Benchmark for PrH2 (Fm-3m)

Density
- calculated, r²SCAN: 5.53 g/cm³
- calculated, GGA-PBE: 5.52 g/cm³
- expt.: 5.65 g/cm³